Calculated properties

formula & method & remark & log10 of the pseudo-first-order rate constant in s⁻¹ at 100 Pa of co-reactant and 200 °C & log10 of the pseudo-first-order rate constant in s⁻¹ at 100 Pa of co-reactant and 300 °C & log10 of the pseudo-first-order rate constant in s⁻¹ at 100 Pa of co-reactant and 400 °C \\
\hline
gas-phase reaction Ru(EtCp)Me(CO)2 + H2 → RuHMe(CO)2 + EtCpH & transition-state theory on r²SCAN-D4//PBE0-D3(BJ) & not checked against measurements; the saddle lies below the separated products; oxidative addition wasn't searched & -18.3 & -14.4 & -11.6 \\
gas-phase reaction Zn(NMe2)2 + NH3 → Zn(NH2)(NMe2) + HNMe2 & transition-state theory on ωB97M-V//PBE0-D3(BJ) & not checked against measurements; the barrier from the reactants' complex may be much higher & 1.8 & 2.0 & 2.1 \\
the gas-phase reaction Si5H12 + NH3 → Si(SiH3)3(NH2) + SiH4 & transition-state theory on ωB97M-V//PBE0-D3(BJ) & not checked against measurements; the barrier from the reactants' complex may be much higher & -14.8 & -11.5 & -9.1 \\
gas-phase reaction Nb(OEt)5 + SiH4 → NbH(OEt)4 + SiH3(OEt) & transition-state theory on PBE0-D3(BJ) & not checked against measurements; the saddle lies below the separated products; a lower saddle may have been missed & -0.8 & -0.4 & -0.1 \\